uncovered (110) face of molybdenum, N atom (in C2H6N; bonded to 2 C, and to 2 Mo of the surface) of reacted W(NtBu)2(NMe2)2 (split into C10H24N3W (on Mo) and C2H6N (on Mo)), 0.65 nm⁻² coverage | r2SCAN+rVV10 (remark: other products may be lower) | bond length N-C 1.47 Å | shortest bond length N-Mo (to the surface) 2.20 Å | longest bond length N-Mo (to the surface) 2.21 Å | height above the adsorbate-free surface's top heavy atom 1.8 Å
bare TiN(100), N atom (in C6H14N; bonded to 2 C, and to Ti of the surface) of the adsorbed product of the step SiH3* → SiH2* + H* (earlier: SiH3(NiPr2) dissociates at its bond to NiPr2), coverage 0.86 per nm² | r2SCAN+rVV10 (remark: the product may have lower forms) | bond length N-C 1.47 Å | bond length N-Ti (to the surface) 1.94 Å | height above the adsorbate-free surface's top heavy atom 2.2 Å
amorphous Al2O3 with 7.2 OH per nm², N atom (bonded to 2 C and Si) of intact adsorbed SiH2(NEt2)2, coverage 0.45 per nm² | r2SCAN+rVV10 (remark: one small patch, and a learned potential made the glass; the surface is metastable, as it has a lower form) | bond length N-C 1.46 Å | bond length N-Si 1.71 Å | height above the adsorbate-free surface's top heavy atom 1.7 Å
(0001) face of beta-Si3N4 with surface densities of 6.0 nm⁻² F and 6.0 nm⁻² NH, N atom (in C2H6N; bonded to 2 C, and to Si of the surface) of reacted Zr(NMe2)4 (split into C6H18FN3Zr (with F from the slab, with no bond to the surface) and C2H6N (on Si)), 0.67 nm⁻² coverage | r2SCAN+rVV10 (remark: other products may be lower) | bond length N-C 1.45 Å | bond length N-Si (to the surface) 1.71 Å | height above the adsorbate-free surface's top heavy atom 0.3 Å